Computed values

[DFT-r2SCAN] tetragonal Ba₂LaNbO₆ (No. 87), +0.8% [100] uniaxial strain: strain energy E_s = 0.406 meV per atom, tension-positive uniaxial stress = 1.000 GPa
[DFT-r2SCAN] orthorhombic InScSe₃Zn (No. 63), biaxial ε_∥ = +2%, (010) plane: strain energy E_s = 5.187 meV per atom, mean in-plane stress σ_∥ (positive = tensile) = 1.626 GPa
[PBEsol+D3] SrMg2Bi2 (I4/mmm), +1% biaxial strain in the (001) plane: strain energy E_s = 1.211 meV per atom, mean in-plane stress σ_∥ (positive = tensile) = 0.641 GPa
[BEEF-vdW] ScAl2N3 (I-4m2), +2% uniaxial strain along [001]: strain energy E_s = 2.115 meV per atom, tension-positive uniaxial stress = 2.995 GPa
[DFT-r2SCAN] antiperovskite Ca₃OSn (No. 221), uniaxial ε_[111] = -4.5%, ε_⊥ = 0: strain energy E_s = 20.62 meV per atom, tension-positive uniaxial stress = -6.787 GPa
[DFT-r2SCAN] rhombohedral Na₄P₂Ra (No. 166), uniaxial ε_[11̄00] = -3%, ε_⊥ = 0: strain energy E_s = 5.405 meV per atom, tension-positive uniaxial stress = -2.263 GPa
[PET-MAD-S 1.6 (machine-learned potential)] Pd (Fm-3m), -0.75% biaxial strain in the (111) plane: strain energy E_s = 1.416 meV per atom, mean in-plane stress σ_∥ (positive = tensile) = -2.113 GPa
[PET-MAD-S 1.6+D3(BJ) (machine-learned potential)] monoclinic BiSbTe₅ (No. 8), -1% [010] uniaxial strain: strain energy E_s = 0.474 meV per atom, tension-positive uniaxial stress = -0.422 GPa
[PET-OMAD-S (machine-learned potential)] monoclinic GaN₂Sc (No. 8), uniaxial ε_[010] = +2%, ε_⊥ = 0: strain energy E_s = 3.900 meV per atom, tension-positive uniaxial stress = 4.962 GPa
[PET-OMat-S (machine-learned potential)] tetragonal GeSi₇ (No. 115), biaxial ε_∥ = +1.5%, (001) plane: strain energy E_s = 4.558 meV per atom, mean in-plane stress σ_∥ (positive = tensile) = 2.296 GPa
[DFT-PBEsol] cubic manganese aluminum (MnAl) (No. 221), biaxial ε_∥ = -1.6%, (110) plane (remark: doubtful): strain energy E_s = 6.457 meV per atom
[MS2] Ga3P2As (P3m1), -2.25% biaxial strain in the (0001) plane, other dimensions held: strain energy E_s = 15.48 meV per atom, mean in-plane stress σ_∥ (positive = tensile) = -5.321 GPa
[PET-OMAD-S (machine-learned potential)] triclinic Ba₂Ga₂NbO₁₀Ta (No. 2), biaxial ε_∥ = +2.4%, (001) plane: strain energy E_s = 7.400 meV per atom, mean in-plane stress σ_∥ (positive = tensile) = 3.553 GPa
[SevenNet-0 (machine-learned potential)] Heusler AlCo₂Ta, (001) in-plane biaxial strain of -2.25%, no out-of-plane cell relaxation: strain energy E_s = 15.70 meV per atom, mean in-plane stress σ_∥ (positive = tensile) = -9.049 GPa
[PET-OMat-S (machine-learned potential)] Sc2InN3 (P-3m1), +0.5% uniaxial strain along [0001]: strain energy E_s = 0.280 meV per atom, tension-positive uniaxial stress = 1.532 GPa
[r2SCAN+D3(BJ)] InGaAlAs3 (P3m1), +3% uniaxial strain along [0001], other dimensions held: strain energy E_s = 9.243 meV per atom, tension-positive uniaxial stress = 4.082 GPa
[MACE-MPA-0 (machine-learned potential)] monoclinic CaN₄Sr (No. 5), -1% [010] uniaxial strain: strain energy E_s = 0.220 meV per atom, tension-positive uniaxial stress = -0.468 GPa
[CHGNet 0.3.0 (machine-learned potential)] monoclinic HgO₂Zn (No. 15), biaxial ε_∥ = -3%, (001) plane: strain energy E_s = 8.044 meV per atom, mean in-plane stress σ_∥ (positive = tensile) = -2.956 GPa
[MACE-MPA-0+D3(BJ) (machine-learned potential)] cubic BeCd₃S₄ (No. 215), biaxial ε_∥ = +0.5%, (001) plane: strain energy E_s = 0.203 meV per atom, mean in-plane stress σ_∥ (positive = tensile) = 0.297 GPa
[DFT (LDA)] tetragonal SeTeZn₂ (No. 115), +1.5% [001] uniaxial strain: strain energy E_s = 0.719 meV per atom, tension-positive uniaxial stress = 0.762 GPa
[SevenNet-l3i5 (machine-learned potential)] cubic CoGaMn₂ (No. 216), biaxial ε_∥ = +2.4%, (111) plane: strain energy E_s = 6.912 meV per atom, mean in-plane stress σ_∥ (positive = tensile) = 3.869 GPa
[DFT-PBEsol] 3R β-CCuNS (No. 160), uniaxial ε_[112̄0] = +2%, ε_⊥ = 0: strain energy E_s = 1.257 meV per atom, tension-positive uniaxial stress = 1.193 GPa
[GAM] orthorhombic MgSe₃TeZn₃ (No. 38), biaxial ε_∥ = -1.5%, (001) plane: strain energy E_s = 2.543 meV per atom, mean in-plane stress σ_∥ (positive = tensile) = -0.944 GPa
[DFT-PBEsol] CuHg2InSe4 (I-4), +1% biaxial strain in the (001) plane, other dimensions held: strain energy E_s = 1.937 meV per atom, mean in-plane stress σ_∥ (positive = tensile) = 1.153 GPa